We ran optB86b-vdW on MgPtI6 in R-3 and found that its V/N is 33.3 Å³/atom.
We ran DFT-r2SCAN on In₃PbBi intermetallic in I4mm, no. 107 and found that its net spin moment is 0.00 μB/atom.